Calculated properties

compound & space group & method & result \\
\hline
Ta6VAl & Pm-3, #200 & r²SCAN & mean Bader charge (Ta) -0.05 e; mean Bader charge (V) 0.36 e; mean Bader charge (Al) -0.08 e \\
Mg3Pd7P2 & Cmmm, #65 & r²SCAN & mean Bader charge (Mg) 1.62 e; mean Bader charge (Pd) -0.65 e; mean Bader charge (P) -0.16 e \\
Y4Rh3Ga16 & P4/mmm, #123 & r²SCAN & mean Bader charge (Y) 1.56 e; mean Bader charge (Rh) -1.05 e; mean Bader charge (Ga) -0.19 e \\
LaNiPdP2 & P4/nmm & r²SCAN & mean Bader charge (La) 1.62 e; mean Bader charge (Ni) -0.02 e; mean Bader charge (Pd) -0.26 e; mean Bader charge (P) -0.67 e \\
Ca2Mg2Pd15 & R-3m, #166 & r²SCAN & mean Bader charge (Ca) 1.47 e; mean Bader charge (Mg) 1.60 e; mean Bader charge (Pd) -0.41 e \\
Sr4Au2N & I4/mmm, #139 & r²SCAN & mean Bader charge (Sr) 1.34 e; mean Bader charge (Au) -1.69 e; mean Bader charge (N) -1.99 e \\
Ir3Te4Se2 & C2/m, #12 & r²SCAN & mean Bader charge (Ir) -0.20 e; mean Bader charge (Te) 0.30 e; mean Bader charge (Se) -0.30 e \\
PaS2Cl & Cmcm & r2SCAN+rVV10 & mean Bader charge (Pa) 2.39 e; mean Bader charge (S) -0.89 e; mean Bader charge (Cl) -0.61 e \\